First-principles data

formula & symmetry & method & remark & result \\
\hline
monoclinic GaZnAgS$_3$ & No. 8 & HSE06 hybrid DFT & - & a-axis lattice thermal conductivity at 300 K (BTE, HSE06) 3.59 W/(m K); b-axis lattice thermal conductivity at 300 K (HSE06, phonon BTE) 4.69 W/(m K); lattice thermal conductivity along the c axis at 300 K (BTE, HSE06) 3.66 W/(m K); phonon mean-free-path at a normalised accumulated thermal conductivity of 0.5 at 300 K (Peierls–Boltzmann equation, HSE06) 199.5 nm; HSE06-BTE average κ$_{lat}$ at 300 K with no isotope scattering 4.10 W/(m K); fraction of the scattering of heat-carrying phonons arising from four-phonon (4ph) processes in an HSE06 Boltzmann transport calculation at 300 K 21.0 % \\
monoclinic CaGeP$_2$O$_8$ & No. 15 & HSE06 hybrid DFT & - & a-axis lattice thermal conductivity at 300 K (BTE, HSE06) 2.17 W/(m K); b-axis lattice thermal conductivity at 300 K (HSE06, phonon BTE) 4.81 W/(m K); lattice thermal conductivity along the c axis at 300 K (BTE, HSE06) 3.18 W/(m K); phonon mean-free-path at a normalised accumulated thermal conductivity of 0.5 at 300 K (Peierls–Boltzmann equation, HSE06) 15.8 nm; HSE06-BTE average κ$_{lat}$ at 300 K with no isotope scattering 3.43 W/(m K); fraction of the scattering of heat-carrying phonons arising from four-phonon (4ph) processes in an HSE06 Boltzmann transport calculation at 300 K 13.4 % \\
Cs2NaCrF6 & R-3m & HSE06 hybrid DFT & without scattering by spins & a-axis lattice thermal conductivity at 300 K (BTE, HSE06) 0.95 W/(m K); b-axis lattice thermal conductivity at 300 K (HSE06, phonon BTE) 0.95 W/(m K); lattice thermal conductivity along the c axis at 300 K (BTE, HSE06) 0.84 W/(m K); HSE06-BTE average κ$_{lat}$ at 300 K with no isotope scattering 0.91 W/(m K); lattice thermal conductivity along the most conductive direction at 300 K from the Boltzmann transport equation with HSE06 0.95 W/(m K) \\
monoclinic V$_2$TiO$_6$ & No. 8 & HSE06 hybrid DFT & without scattering by spins & a-axis lattice thermal conductivity at 300 K (BTE, HSE06) 6.63 W/(m K); b-axis lattice thermal conductivity at 300 K (HSE06, phonon BTE) 9.87 W/(m K); lattice thermal conductivity along the c axis at 300 K (BTE, HSE06) 8.95 W/(m K); HSE06-BTE average κ$_{lat}$ at 300 K with no isotope scattering 8.25 W/(m K); lattice thermal conductivity along the most conductive direction at 300 K from the Boltzmann transport equation with HSE06 9.87 W/(m K) \\